monoclinic Hf1 Mo2 N2 Ti1 (space group Pm, monoclinic), [001]–[010] shear strain: +4.5% by DFT (r2SCAN) -> DOS near E$_F$ (about ±0.2 eV) 0.433 states/eV per atom, strain-induced change in total energy 13.04 meV atom⁻¹, shear stress σ$_s$ 7.261 GPa
orthorhombic Pb3 Si3 Sn2 (space group Amm2, orthorhombic), +1.5% biaxial (001) strain at constant perpendicular cell length by AM05 (remark: doubtful: the k-mesh, or the interpolation on it, may be too coarse) -> DOS near E$_F$ (about ±0.2 eV) 0.146 states/eV per atom
hexagonal Co1 Zn8 (space group P$\bar{6}$2m, hexagonal) by PBEsol+SOC -> DOS near E$_F$ (about ±0.2 eV) 0.389 states/eV per atom, largest atomic spin magnetic moment 0.379 μ_B, maximum absolute site-resolved orbital moment m$_{orb}$ 0.084 μ_B
monoclinic Pd7 Ti2 (space group C2/m, monoclinic), lattice fixed to that of Ti$_2$Ni$_7$ by DFT (LDA) -> DOS near E$_F$ (about ±0.2 eV) 0.680 states/eV per atom